Computed values

Task: estimate the PBEsol result for Ti3C2Si [No. 194] (at 1.5 GPa).
Answer: mean density of states in a window of roughly ±0.4 eV centred on EF 0.301 states/eV per atom